| Formula | Space group | Method | Result |
|---|---|---|---|
| cubic TaWCrMn | F$\bar{4}$3m, no. 216 | DFT-r2SCAN | C11 531 GPa; C12 148 GPa; C44 103 GPa |
| monoclinic Y$_{2}$NiF$_{8}$ | C2/m, no. 12 | r2SCAN+U | C11 208 GPa; C12 31.3 GPa; C13 83.0 GPa; C22 217 GPa; C23 60.6 GPa; C33 120 GPa |
| monoclinic Hf$_{6}$CO | C2/m, no. 12 | DFT-r2SCAN | C44 41.0 GPa; C55 71.0 GPa; C66 62.6 GPa; C15 15.5 GPa; C25 -33.4 GPa; C35 10.3 GPa |
| trigonal Ba$_{7}$Al$_{13}$ | P$\bar{3}$m1, no. 164 | DFT-r2SCAN | C11 81.6 GPa; C12 19.0 GPa; C13 19.5 GPa; C33 76.2 GPa; C44 29.8 GPa; C14 -3.8 GPa |